| Formula | System | Method | Remark | Thermodynamic energy threshold E_thr at 0 K [eV] |
|---|---|---|---|---|
| gas-phase ion-pair dissociation e⁻ + HfClBr2 → HfBr2⁺ + Cl⁻ + e⁻ | - | r2SCAN-D4//ωB97X-D3(BJ) | not checked against measurements | 9.07 |
| the gas-phase dissociative ionization e⁻ + AlMe2(NHtBu) → AlMe2 + NHtBu⁺ (rearranged) + 2 e⁻ | - | r2SCAN-D4//ωB97X-D3(BJ) | not checked against measurements | 9.13 |
| electron-impact ion-pair formation from gas-phase RuBr(CO)4 producing RuBr(CO)3⁻ and CO⁺ | - | ωB97M-V//ωB97X-D3(BJ) | not checked against measurements | 12.54 |
| gas-phase ion-pair dissociation e⁻ + RuOBr2 → RuBr2⁺ + O⁻ + e⁻ | - | r2SCAN-D4//ωB97X-D3(BJ) | not checked against measurements; a ground state's spin is unsure | 12.21 |
| gas-phase dissociative ionization e⁻ + CoCl2(tmeda) → CoCl(tmeda)⁺ + Cl + 2 e⁻ | tmeda: tetramethylethylenediamine | PBE0-D3(BJ)//ωB97X-D3(BJ) | not checked against measurements | 9.71 |
| the gas-phase dissociative ionization e⁻ + TiCp(OH) → TiCp⁺ + OH + 2 e⁻ | - | PBE0-D3(BJ)//ωB97X-D3(BJ) | not checked against measurements | 10.86 |
| gas-phase dissociative electron attachment e⁻ + TeMeBr → TeMe + Br⁻ | - | r2SCAN-D4//ωB97X-D3(BJ) | not checked against measurements | -1.13 |
| gas-phase EI fragmentation pathway IrOF3 + e⁻ → IrF3 + O⁺ + 2e⁻ | - | ωB97M-V//ωB97X-D3(BJ) | not checked against measurements | 17.48 |
| gas-phase ion-pair formation e⁻ + GeMe(CF3) → Ge(CF3)⁺ (rearranged) + CH3⁻ + e⁻ | - | ωB97M-V//ωB97X-D3(BJ) | not checked against measurements | 9.96 |
| gas-phase ion-pair dissociation e⁻ + SbH2(SH) → SbH(SH)⁺ + H⁻ + e⁻ | - | ωB97M-V//ωB97X-D3(BJ) | not checked against measurements | 9.68 |
| the gas-phase dissociative ionization e⁻ + AlHF2 → AlHF⁺ + F + 2 e⁻ | - | PBE0-D3(BJ)//ωB97X-D3(BJ) | not checked against measurements | 14.36 |
| gas-phase dissociative electron attachment e⁻ + AlMe(OiPr) → Al(OiPr) + CH3⁻ | - | PBE0-D3(BJ)//ωB97X-D3(BJ) | not checked against measurements | 1.54 |